DFT results

| Formula | Symmetry | Case | Method | Remark | Defect formation energy [eV] |
|---|---|---|---|---|---|
| Hf2 N4 Zr3 | P3̄m1 | neutral V_Zr defect (6-fold site), 36-atom cell, from the pure elements | MACE-MPA-0 (machine-learned potential) | - | 2.4 |
| NbRhP | Pnma | neutral Nb vacancy, 24-atom cell, from the pure elements | HSE06 | doubtful: it includes the strain energy of another functional's geometry | 1.7 |
| TlAt | Fm-3m | neutral Tl-on-At antisite, 32-atom cell, Tl-rich | PBEsol | doubtful: the cell's symmetry or starting geometry may have kept it from a lower structure | 1.7 |
| As5 Ga8 P3 | R3m | neutral V_As defect (site 3 of 5), 48-atom cell, from the pure elements | r2SCAN | - | 3.7 |